Calculated properties

| Formula | Space group | System | Theory | Remark | Result |
|---|---|---|---|---|---|
| 4H-CSi | - | B_Si-Be_Si complex, 4H polytype, charge -1, C1 symmetry, atom: the defect's B, with 4 C as neighbours | r2SCAN | - | highest single-atom vibrational wavenumber with all other atoms frozen 778 cm-1; middle principal Einstein frequency of the atom with the rest of the lattice held fixed 653 cm-1; single-atom vibrational frequency in the softest direction with all other atoms frozen 429 cm-1 |
| SiH3CH2CHCH2 adsorbed on Co/Si-terminated CoSi2(110) | - | - | rev-vdW-DF2 | - | shortest interfacial C–Si bond, adsorbate C to surface Si 1.92 Å; maximum C-C bond length within the adsorbate 1.54 Å; d(C–Si) in the adsorbate 1.89 Å; r_max(Si–H), adsorbate-internal bonds 1.50 Å |
| gaseous MgCp2(OH2) | - | name: aquabis(cyclopentadienyl)magnesium | ωB97X-D3(BJ) | - | center-to-ligand d_min(Mg–C) 2.365 Å; center-to-ligand d_max(Mg–C) 2.468 Å; Mg–O distance 2.140 Å; cyclopentadienyl–magnesium–cyclopentadienyl angle 149 degrees; smallest angle subtended at Mg by a Cp centroid and O 105 degrees; largest Cg–Mg–O angle (Cg = Cp ring centroid) 106 degrees |
| zircon-type HfO4Si | - | B_Si-P_Si complex, charge 0, Cs symmetry, atom: the defect's B, with 4 O as neighbours | r2SCAN | - | highest single-atom vibrational wavenumber with all other atoms frozen 794 cm-1; middle principal Einstein frequency of the atom with the rest of the lattice held fixed 715 cm-1; single-atom vibrational frequency in the softest direction with all other atoms frozen 714 cm-1 |
| layered hexagonal (held flat) AlN with Ca on 8.33% of the cation sites and Zr on 8.33% of the cation sites | - | clamped to the wurtzite phase's (0001) plane at -2% biaxial strain, one quasi-random Al40Ca4Zr4N48 cell | r²SCAN+rVV10 | - | effective coordination number (ECN) of N 3.1; mean bond length around N 1.817 Å |
| amorphous InZnO_x (In/Zn = 1/5) | - | O atom (of a hydroxyl; neighbours Zn at 2.01 Å (which has 4 O), Zn at 2.10 Å (4 O), In at 2.15 Å (5 O); H at 0.997 Å; 1.0 Å from the defect) at interstitial H (charge +1; as a hydroxyl; nearest metals Zn at 2.4 Å, Zn at 2.4 Å, Zn at 2.5 Å, Zn at 2.6 Å and Zn at 2.7 Å), spectral broadening 1 eV, measured ZnO peak used as the energy calibration standard | r²SCAN with a full core hole | not checked against measurements; a learned potential made the glass; includes a lasting rearrangement of the glass | X-ray absorption cross-section σ at O K-edge peak 1 of 4 1.03 Mb; peak absorption cross section at the oxygen K edge (2nd peak out of 4) 1.08 Mb; O K-edge XANES peak cross-section (peak 3 of 4) 1.22 Mb; σ_peak (O K-edge, peak 4 of 4) 0.43 Mb |
| bare AlN(10-10) | - | Cl atom (in Cl4Si2; bonded to Si, and to Al of the surface; one of 2 alike) of reacted Si2Cl6 (split into Cl4Si2 (on Al and N) and 2 × Cl (on Al)), coverage 1.08 per nm² | r²SCAN on r²SCAN+rVV10 geometries | other products may be lower | Q_Bader of Cl (ground state) -0.79 e; q_Bader(Cl) with the core hole (hole charge included) -0.08 e; screening electrons gained by the adsorbate with the core hole (Bader count, which overstates charge transfer) 0.20; range of initial-state Cl 2p3/2 core-level shifts among like atoms (max − min) 0.09 eV |
| amorphous In2O3 (a-In2O3) | - | In atom (bonded to 6 O; 3.50 Å from the defect) at an O vacancy holding one H (charge -1; as H on metal; the missing O was bonded to 4 In; nearest metals In at 1.9 Å, In at 2.2 Å, In at 2.4 Å, In at 2.4 Å and In at 3.4 Å) | r2SCAN | not checked against measurements; a learned potential made the glass; it may ionize in a larger cell; metals trap two of the electrons, and in HSE06 such forms are almost never as stable as charge +1; includes a lasting rearrangement of the glass; without the cell's charged background, about 0.2 eV higher per unit of positive charge; with the core hole its sign may differ | initial-state contribution to the In 1s binding energy shift from the average over In atoms in the defect-free film -0.01 eV; initial-state In 1s core-level binding energy shift relative to the same atom in the defect-free structure -0.03 eV |
| quartz (O2Si) | P3_221 | B_Si-N_O complex, most stable configuration of each charge state | HSE06 | the supercell may bias an open shell's anisotropy; not checked against measurements | min eig(Pij), elastic dipole tensor, q = -1, EF − E_VBM = 0 (positive for expansion) -4.4 eV; intermediate principal value of the force dipole tensor (elastic dipole, positive for dilation of the crystal) in the -1 charge state, EF at the valence band top -3.2 eV; maximum eigenvalue of the elastic dipole tensor Pij for q = -1 and EF = E_VBM (positive = expansive) -0.3 eV |
| bare RuAl(110) | - | ordered monolayer of the carboxylic acid C12H25NO2 (R-COOH → RCOO* + ½ H2, R = 11-aminoundecyl), 5.32 molecules per nm², 2 per cell | rev-vdW-DF2 | this kind of calculation missed its lab check; r2SCAN+rVV10's magnetism here may be an artefact; such changes were mostly too negative | change in work function after coating (Δφ) -1.93 eV |
| dissociation of adsorbed WO2Cl into adsorbed WO2 and Cl on O-covered, Si-terminated tetragonal WSi2(112) (12.9 O nm⁻²) | - | 1.24 nm² surface supercell | RPBE//rev-vdW-DF2 | the surface itself rearranges; the layer rearranges into a higher form than its reference, and a lower one may exist; the saddle has no imaginary mode on a rigid slab; may include a further rebuilding of the surface | reaction barrier measured from the adsorbed reactant 0.29 eV; Ea of the reverse step, with the products adsorbed apart as the reference 0.34 eV |
| β-Ga2O3 | C2/m | C on O's site next to S on O's site, charge 0, on the O site with 3 Ga at 1.84 to 1.94 Å, atom: S with 1 C at 1.78 Å and 3 Ga at 2.23 to 2.29 Å, part of the defect | HSE06 ΔSCF on r²SCAN geometries | such values missed their lab check, which had only other elements | S 2p core-level binding energy shift relative to substitutional S on the O site in charge state 0 1.90 eV |
| amorphous InZnO_x (In/Zn = 5/1) | - | O atom (bonded to 3 In and 1 Zn; 3.02 Å from the defect) at an O vacancy holding one H (charge -1; as H on metal; the missing O was bonded to 3 In; nearest metals In at 1.8 Å, In at 2.1 Å, In at 2.4 Å, In at 3.4 Å and In at 3.6 Å) | r2SCAN | such values missed their lab check; a learned potential made the glass; it may ionize in a larger cell; metals trap two of the electrons, and in HSE06 such forms are almost never as stable as charge +1 | ¹⁷O C_Q 1.16 MHz; asymmetry parameter η of the electric field gradient tensor 0.84 |
| HfO4Zr | Pc | La_Hf, polar orthorhombic phase, Hf and Zr in alternate (001) planes, charge +1, spin 1, about C1 symmetry, nucleus: Zr with 7 O at 2.03 to 2.28 Å, 8.3 Å from the atom with the most spin | r²SCAN on HSE06 geometries | a lower, rearranged state exists; the defect's images may have set the spin's place; the isotropic part lacks core polarization; in a test radical the isotropic part was over 25% off the all-electron value | anisotropic component (A∥ − A_iso)/2 of the ⁹¹Zr hyperfine tensor -2.89 MHz |
| amorphous GaZnO_x (Ga/Zn = 5/1) | - | Ga atom (bonded to 4 O; 3.25 Å from the defect) at interstitial H (charge -1; as a hydroxyl; nearest metals Ga at 2.3 Å, Ga at 2.4 Å, Ga at 2.4 Å, Zn at 2.7 Å and Ga at 3.1 Å) | HSE06 on r²SCAN geometries | such values missed their lab check; a learned potential made the glass; metals trap two of the electrons; includes a lasting rearrangement of the glass | ⁷¹Ga C_Q 22.3 MHz |
| amorphous InGaO_x (In/Ga = 2/1) | - | O atom (bonded to 1 In and 2 Ga at 1.89 to 2.14 Å), defect-free quenched configuration #5 | LAK on r²SCAN geometries | such values missed their lab check; a learned potential made the glass | ¹⁷O C_Q 4.48 MHz |